DFT results

TiRhPtAu (Pmmm), lattice parameters set to ZrRhPtAu values | WC+SOC | mean carrier speed at the Fermi energy 2.146 10⁵ m/s
IrGe2 (Fm-3m) | r2SCAN (remark: doubtful) | mean carrier speed at the Fermi energy 7.455 10⁵ m/s
Nb2MoZn (P4/mmm) | BLYP (remark: doubtful) | mean carrier speed at the Fermi energy 3.738 10⁵ m/s
B2 iron monosilicide, biaxially strained by +1% in the (001) plane | PBEsol (remark: doubtful) | mean carrier speed at the Fermi energy 1.680 10⁵ m/s
hcp gold (P63/mmc) | r2SCAN (remark: doubtful) | mean carrier speed at the Fermi energy 14.00 10⁵ m/s
L12 TiPd3 (Pm-3m), -0.75% biaxial strain in the (111) plane | HSE06 | mean carrier speed at the Fermi energy 3.195 10⁵ m/s | strain-induced change in total energy 2.093 meV/atom | direction-averaged in-plane stress σip (positive for tension) -3.078 GPa
LaScZn2 (Fm-3m) | PBEsol+SOC | mean carrier speed at the Fermi energy 2.571 10⁵ m/s
Ni2CuAl (P4/mmm) | WC (remark: doubtful) | mean carrier speed at the Fermi energy 4.465 10⁵ m/s
InSnSb (P3m1), ε_[0001] = -1.5%, uniaxial | HSEsol+SOC (remark: doubtful) | mean carrier speed at the Fermi energy 10.03 10⁵ m/s
InSnSb2 (R-3m) | OFR2 | mean carrier speed at the Fermi energy 9.569 10⁵ m/s
MgSc2In (Pmmm) | WC (remark: doubtful) | mean carrier speed at the Fermi energy 2.332 10⁵ m/s
Ni2AuIn (P4/mmm), lattice parameters set to Pd2AuIn values | r2SCAN (remark: doubtful) | mean carrier speed at the Fermi energy 2.535 10⁵ m/s
InZn2 (I4/mmm) | r2SCAN+SOC (remark: doubtful) | mean carrier speed at the Fermi energy 15.44 10⁵ m/s
Sr2NiCu (R3m) | PBEsol (remark: doubtful) | mean carrier speed at the Fermi energy 3.721 10⁵ m/s | c-axis Drude plasma frequency 3.771 eV | ρλ along the c-axis 18.67 10⁻¹⁶ Ω m²
YGa (Cmcm) | r2SCAN (remark: doubtful) | mean carrier speed at the Fermi energy 2.911 10⁵ m/s
ordered Ti0.5Zr0.5 (P21/m), lattice parameters set to TiTa values | r2SCAN (remark: doubtful) | mean carrier speed at the Fermi energy 2.576 10⁵ m/s
PtRhIn2 (P4/mmm) | r2SCAN+rVV10+SOC (remark: doubtful) | mean carrier speed at the Fermi energy 7.349 10⁵ m/s
MoAu (P21/m) | optB88-vdW | mean carrier speed at the Fermi energy 6.015 10⁵ m/s
Zr2AgAl (P4/mmm), ε_[110] = +1.5%, uniaxial | LDA | mean carrier speed at the Fermi energy 3.752 10⁵ m/s | strain-induced change in total energy 1.346 meV/atom | applied uniaxial stress (σ > 0 for tension) 1.675 GPa
SnCoGe (F-43m) | HSE12s (remark: doubtful) | mean carrier speed at the Fermi energy 8.419 10⁵ m/s
Sr2Rh (Fm-3m) | PBEsol | mean carrier speed at the Fermi energy 3.317 10⁵ m/s | Drude plasma energy ħω_p averaged over directions 3.330 eV | product of resistivity and electron mean free path, averaged over directions 16.16 10⁻¹⁶ Ω m²
BaCaIrGa (R3m) | HSE06 (remark: doubtful) | mean carrier speed at the Fermi energy 2.298 10⁵ m/s
MgPt2Ga (P4/mmm) | OFR2 (remark: doubtful) | mean carrier speed at the Fermi energy 10.18 10⁵ m/s
SrMgIrGa (R3m) | r2SCAN+SOC (remark: doubtful) | mean carrier speed at the Fermi energy 4.497 10⁵ m/s
L10 AuCu, ε_[001] = -1.6%, uniaxial | r2SCAN (remark: doubtful) | mean carrier speed at the Fermi energy 9.923 10⁵ m/s
In2AgZn (P4mm) | r2SCAN+SOC (remark: doubtful) | mean carrier speed at the Fermi energy 11.05 10⁵ m/s
Ta2MoGa (P4/mmm) | LDA (remark: doubtful) | mean carrier speed at the Fermi energy 3.891 10⁵ m/s
SrPdCu2 (R-3m) | HSE06 | mean carrier speed at the Fermi energy 8.126 10⁵ m/s
BaPd2Ge (R-3m) | r2SCAN+rVV10 (remark: doubtful) | mean carrier speed at the Fermi energy 5.866 10⁵ m/s
NiAs-type scandium monotelluride | PBEsol (remark: doubtful) | mean carrier speed at the Fermi energy 3.109 10⁵ m/s
alpha-tantalum hemicarbide | r2SCAN-L (remark: doubtful) | mean carrier speed at the Fermi energy 4.347 10⁵ m/s
TaZr2 (I4/mmm) | optB86b-vdW (remark: doubtful) | mean carrier speed at the Fermi energy 2.738 10⁵ m/s